Compound, Symmetry, Theory, Surface energy γ [J/m^2]
Ga₅P₃Se₃ (2 1 0) surface, Pmc2₁, r2SCAN+rVV10, 0.76